DFT-PBEsol gives a silver-for-cadmium substitution (next to 1 S and 3 Te) in MgCdSTe (space group R3m, #160) (1/8 substitution) (remark: doubtful: the moment doesn't fit the electron count, so bands are partly filled on this k-mesh) a net spin magnetisation per cell of 0.556 μ_B and a maximum site-projected spin moment of 0.090 μ_B. HISS predicts that a (001)-oriented Co2Pt4Ni3 surface (space group C2/m, #12) (film thickness 12.8 Å) has a magnetic moment of 1.05 μB/atom. DFT-PBEsol predicts that a tin-for-platinum substitution in A15 Cr3Pt (1/8 substitution) has a density of states within about 0.4 eV of the Fermi energy of 1.257 states/eV per atom. DFT-PBEsol gives neutral boron at an interstitial site in Ni6SiS2 (space group I4mm, #107) (calculated in a cell of 36 atoms) a density of states within about 0.4 eV of the Fermi energy of 0.569 states/eV per atom.